* Bi2MoO6 [Pca21], (110) surface, ending in O over BiO2, from the bulk band edges: HSE06 E<sub>vac</sub> − E<sub>VBM</sub> 6.99 eV
* hexagonal Ba<sub>3</sub>V<sub>2</sub>O<sub>3</sub>S<sub>4</sub> [No. 173], (10-11) surface, outermost layer BaS, subsurface S, from the bulk band edges: r2SCAN E<sub>vac</sub> − E<sub>VBM</sub> 3.82 eV
* triclinic FeS<sub>6</sub>F<sub>2</sub> [No. 2], (001) surface, outermost layer F, subsurface Fe, from the bulk band edges: r²SCAN+rVV10 E<sub>vac</sub> − E<sub>VBM</sub> 5.41 eV
* monoclinic YAg<sub>3</sub>P<sub>2</sub>S<sub>8</sub> [No. 15], (001) surface, outermost layer P, subsurface 2 S and S, from the bulk band edges: HSE06 E<sub>vac</sub> − E<sub>VBM</sub> 6.00 eV
* NdMnPO [P4/nmm], (101) surface, ending in P over MnO, from the bulk band edges: r2SCAN (remark: 4f levels left out) E<sub>vac</sub> − E<sub>VBM</sub> 4.62 eV
* monoclinic Tm(NO<sub>3</sub>)<sub>3</sub> (thulium nitrate) [No. 14], (201) surface, outermost layer 2 O (out of 5 O), subsurface O (out of TmNO<sub>2</sub>), NO (out of N<sub>2</sub>O), N (out of N<sub>2</sub>O), Tm (out of TmNO<sub>2</sub>), 2 O (out of 5 O), O, 3 O (out of 5 O), NO<sub>2</sub> (out of TmNO<sub>2</sub>), NO (out of N<sub>2</sub>O), N (out of N<sub>2</sub>O), TmNO (out of TmNO<sub>2</sub>), 3 O (out of 5 O) and O, from the bulk band edges: HSE06 (remark: 4f levels left out) E<sub>vac</sub> − E<sub>VBM</sub> 9.01 eV
* tetragonal Ba<sub>4</sub>SrSn<sub>5</sub>O<sub>15</sub> [No. 123], (102) surface, outermost layer SrO, subsurface SnO<sub>2</sub>, from the bulk band edges: r2SCAN E<sub>vac</sub> − E<sub>VBM</sub> 5.24 eV
* orthorhombic PBr<sub>7</sub> (phosphorus heptabromide) [No. 62], (011) surface, outermost layer a half layer of Br, subsurface Br, Br, 2 Br and Br, from the bulk band edges: HSE06 E<sub>vac</sub> − E<sub>VBM</sub> 7.42 eV
* La3AgSnS7 [P63], (11-20) surface, ending in La over S, from the bulk band edges: HSE06 E<sub>vac</sub> − E<sub>VBM</sub> 4.86 eV
* half-Heusler LiAlSi, (100) surface, outermost layer LiAl, subsurface Si, from the bulk band edges: r2SCAN E<sub>vac</sub> − E<sub>VBM</sub> 3.35 eV
* tetragonal Ba<sub>2</sub>HfO<sub>4</sub> [No. 139], (001) surface, outermost layer O, subsurface Ba, from the bulk band edges: HSE06 E<sub>vac</sub> − E<sub>VBM</sub> 4.51 eV
* FeSi-type ruthenium monosilicide, (111) surface, outermost layer a half layer of Ru, subsurface 3 Si, from the bulk band edges: r2SCAN E<sub>vac</sub> − E<sub>VBM</sub> 4.87 eV